formula; case; method; remark; result
aqueous cleavage of the Ge-O bond of GeH2(SiH3)-OH (a cluster model of SiGe) by OH⁻; 3 added explicit waters, c(etchant) = 1 mol/L, along the associative path; DLPNO-CCSD(T)/CBS//B3LYP-D4 plus ωB97M-V/SMD solvation; "this method missed its lab check; the change with temperature is unreliable"; decadic logarithm of the Eyring–Polanyi rate per bond in s⁻¹ at 80 °C with etchant at 1 mol dm⁻³ 4.1
reaction of H2F3⁻ with GeH(GeH3)2-H (a germanium cluster model) in water that breaks the Ge–H bond; explicit solvation by 3 extra waters, 1 molar etchant, direct channel, not via an adduct; ωB97M-V/C-PCM//B3LYP-D4; "this method missed its lab check; the change with temperature is unreliable; ωB97M-V's barriers for Ge and SiGe are far above those from measured etch rates"; decadic logarithm of the Eyring–Polanyi rate per bond in s⁻¹ at 80 °C with etchant at 1 mol dm⁻³ -9.7
SiH2F–GeH3 + H2O (aqueous Si–Ge cleavage, SiGe cluster model); microsolvated by 3 additional waters, in pure water, associative channel; LC-ωPBE-D3(BJ)/SMD//B3LYP-D4; "this method missed its lab check; the change with temperature is unreliable; ωB97M-V's barriers for Ge and SiGe are far above those from measured etch rates"; "log10 of the reaction rate per bond in 1/s from the Eyring equation for pure water at 80 °C -1.3; log10 of the reaction rate per bond in 1/s from the Eyring equation for pure water at 160 °C -0.1"
cleavage of the Si–C bond in Si(OH)2F-CH3, a molecular model of low-k organosilicate glass, by aqueous HF; 3 added explicit waters, c(etchant) = 1 mol/L, along the associative path; r2SCAN-D4/SMD//B3LYP-D4; "this method missed its lab check; the change with temperature is unreliable"; decadic logarithm of the Eyring–Polanyi rate per bond in s⁻¹ at 80 °C with etchant at 1 mol dm⁻³ -8.4
Ge–Si bond oxidation in GeH(GeH3)(SiH3)-SiH3 (SiGe model cluster) by aqueous HO2⁻; 3 extra explicit H2O, [etchant] = 1 M, multistep oxidation pathway; r2SCAN-D4/SMD//B3LYP-D4; "this method missed its lab check; the change with temperature is unreliable; ωB97M-V's barriers for Ge and SiGe are far above those from measured etch rates"; decadic logarithm of the Eyring–Polanyi rate per bond in s⁻¹ at 80 °C with etchant at 1 mol dm⁻³ 6.3
hydrolysis of the Si–F bond of SiH3-F in water; microsolvated by 3 additional waters, in pure water, associative channel; PBE0-D3(BJ)/SMD//B3LYP-D4; "this method missed its lab check; the change with temperature is unreliable"; "log10 of the reaction rate per bond in 1/s from the Eyring equation for pure water at 80 °C 3.3; log10 of the reaction rate per bond in 1/s from the Eyring equation for pure water at 160 °C 3.7"
Si-O bond scission in Si(CH3)3-OSiH3 (low-k SiCOH cluster model) by aqueous F⁻ in the presence of NH4⁺; associative route in 1 M pre-associated etchant with 3 extra explicit solvent waters; ωB97M-V/C-PCM//B3LYP-D4; "this method missed its lab check; the change with temperature is unreliable"; decadic logarithm of the Eyring–Polanyi rate per bond in s⁻¹ at 80 °C with the pre-formed etchant complex at 1 mol dm⁻³ -1.0
aqueous cleavage of the Si-O bond of SiF3-OSiH3 (a cluster model of SiO2) by water (helped by NH4⁺); 3 added explicit waters, c(etchant) = 1 mol/L, along the associative path; LC-ωPBE-D3(BJ)/SMD//B3LYP-D4; "this method missed its lab check; the change with temperature is unreliable"; decadic logarithm of the Eyring–Polanyi rate per bond in s⁻¹ at 80 °C with etchant at 1 mol dm⁻³ 4.3